Calculated properties

We ran HSE06 hybrid DFT on rhombohedral CdSnBr6 (cadmium tin bromide) (R-3, rhombohedral) and found that its calculated smallest valence-to-conduction band gap at the same k-point is 2.008 eV, its orientationally averaged effective hole mass (harmonic average) is 0.860 m0, its isotropic shear modulus μ (Hill approximation) is 11.00 GPa, its Young's modulus E in the Hill approximation is 27.96 GPa, its C11 is 30.02 GPa and its C12 is 9.68 GPa.
We ran DFT (PBEsol) on monoclinic BaSr3Hg4In4 intermetallic (Pm, monoclinic) and found that its formation energy is -0.55 eV per atom.
When Hf2PdSb3 (P-4m2) is calculated with PBEsol+DMFT, the largest long-lived d-shell local moment in the paramagnetic state is 0.022 Bohr magnetons, the largest instantaneous d-shell magnetic moment is 0.759 Bohr magnetons and the m*/m_band is 1.007.
We ran DFT (PBEsol) on orthorhombic YSc2InN4 (yttrium scandium indium nitride) (Pmmm, orthorhombic) (remark: doubtful) and found that its orientationally averaged effective hole mass (harmonic average) is 0.572 m0.
We ran HSE06 hybrid DFT on monoclinic RhPt5 intermetallic (C2/m, monoclinic) and found that its cell volume per atom is 14.9 Å³ per atom.
We ran r2SCAN meta-GGA on SrCaSb4 (P-1) (-0.5% biaxial strain in the (001) plane) and found that its density of electronic states g(E) within roughly 0.4 eV on either side of the Fermi level is 0.252 states/eV per atom, its elastic strain energy is 0.385 meV per atom and its average of the two in-plane principal stresses (tension taken as positive) is -0.403 GPa.
We ran r2SCAN meta-GGA on ZrCu6Al (P4/mmm) (on the lattice of ZrNi6Al) and found that its average distance from each atom to its closest neighbor is 2.498 Å and its mean distance d_avg of the 12 nearest atoms from the Cu site is 2.562 Å.
We ran WC on tetragonal TaNbWMo intermetallic (I4/mmm, tetragonal) (remark: doubtful: it includes the strain energy of another functional's geometry) and found that its ΔH_mix relative to Ta2WMo (P4/mmm) and Nb2WMo (P4/mmm) is -0.585 meV per atom.